First-principles data

crystal	case	theory	remark	result
Mg-Hf co-doped wurtzite AlN with 8.33% Mg and 8.33% Hf on the cation sites	(0001) film, +3% epitaxial strain, one Al₄₀Mg₄Hf₄N₄₈ SQS supercell	DFT (LDA)	not checked against measurements	low-frequency dielectric constant for E ⊥ c, clamped cell 9.17; ε_33^S (static) 12.83
a-InGaZnO₄ obtained at a quenching rate of 270 K ps⁻¹	O atom (bonded to 3 Ga; to 1 In and 3 Ga without the defect; 2.44 Å from the defect) at an O vacancy (charge +2; the missing O was bonded to 1 In and 2 Ga; nearest metals Ga at 2.1 Å, In at 2.2 Å, Ga at 2.4 Å, Zn at 3.0 Å and Ga at 3.0 Å)	LAK on r²SCAN geometries	such values missed their lab check; a learned potential made the glass; includes a lasting rearrangement of the glass	C_Q(¹⁷O) 3.41 MHz
OSG (SiCOH) with one methyl group per three Si atoms (modeled as Si₃₀C₁₀O₅₅H₃₀)	reaction Si-O + H2 → Si-H + H-O of one molecule with one Si-O bond, in the transition-state structure for one 1.62 Å bond of the attacked SiO4 unit, selected for a low-energy TS, the leaving O bridging 2 Si at an angle of 122°	r²SCAN+rVV10	the glass is a bond-switching model	ν_imag (rest of the glass frozen) 1150 cm^-1; d(Si–O) between the attacked and leaving atoms 1.84 Å; d(Si–H) between the attacked atom and the attacking atom from the molecule 1.68 Å; d(H_attacking–H_transferred) 1.04 Å; internuclear distance r from the migrating H to the leaving-group O 1.20 Å
one CH4 molecule on free-standing monolayer h-BN with a ten-atom hole (two fused rings) whose 8 rim atoms each carry one H	the relaxed defect's two sides differ, and one is called the upper, at the transition state for passing through	r²SCAN+rVV10	within the noise	14th highest harmonic vibrational frequency of the guest with the sheet fixed 77 cm^-1
non-crystalline Ga-Zn oxide of metal composition Ga:Zn = 5:1	O atom (bonded to 2 Ga and 1 Zn; to 3 Ga and 1 Zn without the defect; 1.91 Å from the defect) at an O vacancy holding one H (charge +1; as H on metal; the missing O was bonded to 3 Ga; nearest metals Ga at 1.7 Å, Ga at 1.8 Å, Ga at 2.2 Å, Ga at 3.5 Å and Ga at 3.5 Å)	LAK on r²SCAN geometries	such values missed their lab check; a learned potential made the glass	C_Q(¹⁷O) 5.36 MHz
N vacancy close to the GaN(0001)/Al₂O₃ interface	1.5-Å depth in GaN relative to interface 1, (0001) (Ga-polar) GaN face adjoining Al₂O₃, bonded to 4 Ga atoms	hybrid DFT (HSE06)	one site in one model; the defect moves or rebonds away from this site	net spin magnetic moment in charge state +3 0.00 μB; shortest distance between Ga atoms on opposite sides of the vacancy, charge state +3 3.04 Å
electron-attachment-induced cleavage of vapor-phase MnI₃ into neutral MnI₂ and the atomic iodine anion	-	PBE0-D3(BJ)//ωB97X-D3(BJ)	not checked against measurements	thermochemical threshold at 0 K -2.04 eV
RhCl(CO)₂ adsorbed on Si-terminated MnP-type RhSi(011) (axes b < a < c)	-	rev-vdW-DF2	-	smallest bond length between Rh of the adsorbate and Si of the surface 2.34 Å; shortest bond from adsorbate Rh to surface Rh 2.67 Å; smallest bond length between C of the adsorbate and Rh of the surface 2.09 Å; smallest bond length between Cl of the adsorbate and Si of the surface 2.19 Å; r_max(Rh–C), adsorbate-internal bonds 2.00 Å; r_max(C–O), adsorbate-internal bonds 1.18 Å